{"formula": "α-cristobalite SiO2(101) surface with 4.9 single silanols/nm²", "case": "etch step (*NH)(*O)2SiF + CH3F(g) → (*NH)(*O)SiF2 + *OCH3 (CH3F breaking the Si-O back bond; NH in place of one of the site's O neighbours), 1.63 nm² cell", "xc": "r²SCAN+rVV10", "Si-F distance at the transition state (a bond that the reaction forms) [Å]": 1.73, "O-C distance at the transition state (a bond that the reaction forms) [Å]": 2.36, "F-C distance at the transition state (a bond that the reaction breaks) [Å]": 2.18, "Si-O distance at the transition state (a bond that the reaction breaks) [Å]": 1.75, "lower bound on the transition state's imaginary frequency [cm-1]": 347}
{"formula": "F-terminated Si(100)-(2×1) (one F per dimer atom)", "case": "etch step (*Si)2(*SiF)SiF + HF(g) → (*Si)2SiF2 + *SiHF (HF breaking the Si-Si dimer bond; doped with As; As in place of a subsurface Si, two bonds from the site), 1.18 nm² cell", "xc": "r²SCAN+rVV10", "remark": "a state is metallic, and so sensitive to the k-mesh", "Si-F distance at the transition state (a bond that the reaction forms) [Å]": 1.94, "Si-H distance at the transition state (a bond that the reaction forms) [Å]": 2.08, "F-H distance at the transition state (a bond that the reaction breaks) [Å]": 1.01, "Si-Si distance at the transition state (a bond that the reaction breaks) [Å]": 2.94, "lower bound on the transition state's imaginary frequency [cm-1]": 409}
{"formula": "Si0.5Ge0.5(100)-(2×1), with one F on each dimer atom", "case": "etch step (*Ge)(*GeF)(*Si)SiF + HF(g) → (*Ge)(*Si)SiF2 + *GeHF (HF breaking the Si-Ge dimer bond), at a site where one Si atom starts bonded to F at 1.59, Si at 2.36, Ge at 2.39, Ge at 2.47 Å, 1.22 nm² cell", "xc": "r²SCAN+rVV10", "remark": "one random arrangement of the alloy", "Si-F distance at the transition state (a bond that the reaction forms) [Å]": 1.91, "Ge-H distance at the transition state (a bond that the reaction forms) [Å]": 2.17, "F-H distance at the transition state (a bond that the reaction breaks) [Å]": 0.99, "Si-Ge distance at the transition state (a bond that the reaction breaks) [Å]": 3.05, "lower bound on the transition state's imaginary frequency [cm-1]": 300}
{"formula": "amorphous Si2N2O surface with 1.7 NH2/nm², 3.4 OH/nm² and 3.4 NH/nm²", "case": "etch step (*NH)2(*O)Si(OH) + HF(g) + NH3(g) → (*NH)2(*O)SiF + H2O(g) + NH3(g) (HF replacing OH, with NH3 as the proton's relay), at the Si that starts bonded to O at 1.62, O at 1.66, N at 1.70 and N at 1.73 Å, whose 1.62 Å bond breaks, 1.18 nm² cell", "xc": "r²SCAN+rVV10", "remark": "one patch of a glass that a learned potential made; one site of one small amorphous model; the saddle covers only a later part of the step; the surface is metastable, as it has a lower form", "Si-F distance at the transition state (a bond that the reaction forms) [Å]": 1.67, "N-H distance at the transition state (a bond that the reaction forms) [Å]": 1.01, "O-H distance at the transition state (a bond that the reaction forms) [Å]": 1.06, "F-H distance at the transition state (a bond that the reaction breaks) [Å]": 2.40, "N-H distance at the transition state (a bond that the reaction breaks) [Å]": 1.55, "Si-O distance at the transition state (a bond that the reaction breaks) [Å]": 1.93}
{"formula": "(0001) surface of β-Si3N4 terminated by NH2 (6.0 nm⁻²) and NH (6.0 nm⁻²)", "case": "etch step (*N)2(*NH)SiF + HF(g) + H2O(g) → (*N)2SiF2···*NH2 + H2O(g) (HF adding across the Si-N back bond (to *NH), with H2O as the proton's relay; biaxially strained by +4%), 1.62 nm² cell", "xc": "r²SCAN+rVV10", "remark": "the saddle covers only part of the step", "Si-F distance at the transition state (a bond that the reaction forms) [Å]": 3.44, "O-H distance at the transition state (a bond that the reaction forms) [Å]": 1.17, "N-H distance at the transition state (a bond that the reaction forms) [Å]": 1.11, "F-H distance at the transition state (a bond that the reaction breaks) [Å]": 1.19, "O-H distance at the transition state (a bond that the reaction breaks) [Å]": 1.57, "lower bound on the transition state's imaginary frequency [cm-1]": 239}